Simulation summary

amorphous Zn–Sn–In–O (27.2 at.% Zn, 11.2 at.% Sn, 4.8 at.% In and 56.8 at.% O) was studied in r²SCAN+rVV10 (remark: a learned potential made the glass), where its density equals 6.10 g/cm^3.
Within r²SCAN+rVV10, amorphous Ta–Te–O (25.3 at.% Ta, 3.8 at.% Te and 70.9 at.% O) (remark: a learned potential made the glass) is found to have a density of 7.05 g/cm^3.
amorphous Al–Si–O–N (19.3 at.% Al, 19.3 at.% Si, 49.1 at.% O and 12.3 at.% N) was studied in a learned potential, where its density equals 2.701 g/cm^3, its atomic density (N) equals 80.506 atoms/nm³ and its ⟨CN_cation⟩ equals 4.146.
amorphous Hf–Si–Zr–O (27 at.% Hf, 3.3 at.% Si, 3 at.% Zr and 66.7 at.% O) was studied in r²SCAN+rVV10 (remark: a learned potential made the glass), where its density equals 8.509 g/cm^3, its Young's modulus of elasticity equals 148.925 GPa, its ⟨CN_cation⟩ equals 6.220, its avg. bond length equals 2.082 Å and its energy of formation ΔEf equals -3.644 eV per atom.